Computed values

Q: What does r²SCAN+rVV10 give for the reaction MoCl5 → MoCl4* + Cl* at a full inhibitor layer of pyrrole (bound by pyrrole → C4H4N* + ½ H2; 4.7 per nm²), less one molecule per cell, on clean (110) facet of W (cell footprint 1.48 nm²) (remark: not checked against measurements; from a constrained structure, not a true saddle)?
A: The transition-state energy (relative to the separated reactants) is -2.47 eV and the shift of the transition-state energy by the inhibitor (inhibited less uninhibited surface, each at its best site) is 4.28 eV.

Task: estimate the r²SCAN+rVV10 result for the reaction [C2H3O2]* + HfCp(NMe2)3 → NMe2* + [C2H3O2]Hf(C5H5)(NMe2)2* (HfCp(NMe2)3 = (cyclopentadienyl)tris(dimethylamido)hafnium) at a full inhibitor layer of acetic acid (bound by AcOH → C2H3O2* + ½ H2; 7.6 per nm²) on clean (0001) facet of Ru (cell footprint 1.57 nm²) (remark: not checked against measurements; from a constrained structure, not a true saddle).
Answer: transition-state energy (relative to the separated reactants) 4.98 eV and activation barrier (from the adsorbed state) 5.58 eV

Q: What does r²SCAN+rVV10 give for the reaction O-[C3H9Si]* + AlEt3 → O-AlEt2* + [C3H9Si]Et (AlEt3 = triethylaluminium) at a full inhibitor layer of (dimethylamino)trimethylsilane (bound by SiMe3(NMe2) + H* → SiC3H9* + C2H7N; 2.8 per nm²) on amorphous SiO$_{2}$ with 4.1 OH/nm² (cell footprint 1.45 nm²) (remark: not checked against measurements; one patch of a glass that a learned potential made; the slab has a lower form)?
A: The transition-state energy (relative to the separated reactants) is 1.17 eV, the activation barrier (from the adsorbed state) is 1.87 eV, the reaction energy (from the separated reactants to the adsorbed products) is -1.88 eV and the reaction energy (from the separated reactants to the separated products) is -1.38 eV.

Q: What does rev-vdW-DF2//r²SCAN+rVV10 give for the reaction N-H* + SiHCl3 → N-SiCl3* + H2 on non-crystalline Si$_{3}$N$_{4}$ with 4.3 surface NH$_{2}$ and 4.3 surface NH per square nanometer (cell footprint 1.16 nm²) (remark: r2SCAN+rVV10 missed its lab check on barriers; its edge-sharing tetrahedra may be unusually reactive; one patch of a glass that a learned potential made; other bonds change too; the slab has a lower form)?
A: The transition-state energy (relative to the separated reactants) is 0.07 eV.